{"compound": "bare Ru(0001)", "system": "band of the skeletal bend at C bonded to O, two Ru and W (mixed with the skeletal bend at C bonded to O and W; skeletal bend at W bonded to five C and four Ru; the highest in wavenumber of 3 such; one mode per cell) at the reacting site after the step W(CO)6 → W(CO)5* + CO*, 1.0 nm² cell", "method": "r²SCAN+rVV10", "remark": "the product may have lower forms", "share of the named motion in the band [%]": 29}